Calculated properties

Formula	Space group	Case	Theory	Remark	p-orbital spin population in the atom's PAW sphere [electrons]
β-Si3N4	-	As-for-Si substitution (As_Si), charge -2, spin 1/2, about C1 symmetry, nucleus: N with 2 Si at 1.64 Å, 2.46 Å from the atom with the most spin	HSE06	this charge is never the stable one	0.078
α-Al2O3	-	N-N pair (N_O–N_O), charge +2, spin 1, about C1 symmetry, nucleus: O with 4 Al at 1.85 to 2.01 Å, 3.24 Å from the atom with the most spin	HSE06	-	0.022
monoclinic HfO2	P21/c	La on Hf's site, charge +1, spin 1, about C1 symmetry, nucleus: O with 2 Hf at 2.04 to 2.22 Å, 1 O at 2.29 Å and 1 La at 2.34 Å, with the most spin, mean of 2 alike	HSE06	a lower, rearranged state exists	0.430
quartz (SiO2)	No. 154	vacancy-H pair (Va_O–H_i), charge 0, spin 1/2, about C1 symmetry, nucleus: O with 2 Si at 1.61 to 1.62 Å, 3.36 Å from the atom with the most spin	HSE06	this charge is never the stable one	0.008